Calculated properties

Ge4SeTe3 (space group C2/m, #12); DFT (LDA); energy of formation: -0.2 eV/atom
Ti2Ta (space group P3m1, #156); optB88-vdW; energy of formation: 0.1 eV/atom
Mg3CdF8 (space group Cmcm); SevenNet-l3i5 (machine-learned potential); energy of formation: -3.2 eV/atom
Pb2FeNbO6 (space group P4/mmm, #123); DFT (PBE) (remark: doubtful); energy of formation: -1.8 eV/atom
PbSnSeTe (space group R3m, #160); DFT (LDA) (remark: doubtful: it includes the strain energy of another functional's geometry); energy of formation: -0.4 eV/atom
B2AlN3 (space group P3m1, #156); SCAN (remark: doubtful: it includes the strain energy of another functional's geometry); energy of formation: -1.2 eV/atom
Eu5ZrSn4O15 (space group R-3m, #166); PBE+U; energy of formation: -2.8 eV/atom
Ge2C3 (space group R3m, #160); vdW-DF (remark: doubtful: it includes the strain energy of another functional's geometry); energy of formation: 0.9 eV/atom
In2PSb (space group P-4m2); DFT (LDA); energy of formation: -0.1 eV/atom
Ca4SnBi (space group P4mm, #99); DFT (PBE); energy of formation: -0.6 eV/atom
SrPbY4O8 (space group Amm2); DFT (r2SCAN) (remark: doubtful: it includes the strain energy of another functional's geometry); energy of formation: -3.3 eV/atom
alpha-NaFeO2-type potassium bismuth sulfide; PBE+D4; energy of formation: -0.9 eV/atom